At the DFT-LDA level, tetragonal Ca1 Co1 Si1(100) surface [P4/nmm, #129] (5.8 Å slab) shows an electronic DOS in a window of about ±0.2 eV centered on the Fermi energy of 0.710 states/eV per atom.
According to DFT (r2SCAN), the neutral nickel vacancy (next to 2 Fe, 2 Mn and 8 Ni) in tetragonal Fe1 Mn1 Ni6 [P4/mmm, #123] (32-atom supercell) has an electronic DOS in a window of about ±0.4 eV centered on the Fermi energy of 0.550 states/eV per atom, a spin polarisation near the Fermi level of -41.97 %, a total magnetic moment per cell of 41.84 Bohr magnetons and a largest atomic spin magnetic moment of 3.667 Bohr magnetons.
According to rMS-RPBEl, orthorhombic Cu4 Fe1 S2 Se2 [Fmm2, #42] (remark: doubtful: it includes the strain energy of another functional's geometry) has a heat of formation of -0.13 eV/atom.
At the DFT (PBEsol) level, the neutral sulfur vacancy (next to 3 Zn) in a sheet of indium zinc sulfide (ZnIn2S4) (28-atom supercell) (remark: doubtful) shows a vacuum work function of 4.80 eV.
At the DFT (PBEsol) level, the (101) surface of CuAl5 [P4/mmm] (10.9 Å film) shows a vacuum work function of 4.21 eV.
At the hybrid DFT (HSE06) level, hafnium incorporated on the lutetium sublattice in cubic H6 Lu1 Na1 Ru1 [F-43m, #216] (site fraction 1/4) (remark: doubtful) shows a total magnetic moment per cell of 0.250 Bohr magnetons and a largest atomic spin magnetic moment of 0.035 Bohr magnetons.
According to DFT (PBEsol), monoclinic Nb6 Ta2 Ti1(001) surface [C2/m, #12] (20.1 Å slab) has a specific surface energy of 2.76 J m⁻².
At the HSE12s level, Ta3Mn [Pm-3n] (remark: doubtful: the cells may be in different spin or electronic states, so their differences needn't come from the stated change) shows an electronic DOS in a window of about ±0.4 eV centered on the Fermi energy of 0.832 states/eV per atom.
At the HSE12s level, monoclinic HgC4N2H4Br2(100) surface [C2/m, #12] (11.9 Å slab) shows a computed band-gap energy of 3.19 eV.
At the DFT-LDA level, monoclinic F6 Sr1 Te1(100) surface [C2/m, #12] (13.4 Å slab) shows an electron affinity (EA) of 3.18 eV.
According to DFT (r2SCAN), a neutral rhodium-on-yttrium antisite defect in tetragonal Rh3 Sc2 Y1 [P4/mmm, #123] (24-atom supercell) has a mean radial displacement of the defect's first coordination shell (positive outward) of -0.035 Å and a maximum host-atom displacement of 0.155 Å.
At the r2SCAN+D3(BJ)-ATM level, YCuSi [P63/mmc] shows a heat of formation of -0.76 eV/atom.
At the DFT (PBEsol) level, a neutral Ti-on-In antisite in Ti3Rh2In3 [P-62m] (24-atom cell) shows an electronic DOS in a window of about ±0.4 eV centered on the Fermi energy of 0.867 states/eV per atom.
At the hybrid DFT (HSE06) level, tetragonal Br5 Cl1 K2 S1 [I4mm, #107] shows a heat of formation of -0.85 eV/atom.
At the HISS+SOC level, monoclinic Cu1 S1 Te1 Y1(010) surface [P21/c, #14] (3.7 Å slab) shows a computed lowest direct band-gap energy E_dir of 2.869 eV.
At the EAM (force field) level, orthorhombic Al1 Co6 Fe5(001) surface [Immm, #71] (6.0 Å slab) shows a specific surface energy of 1.84 J m⁻².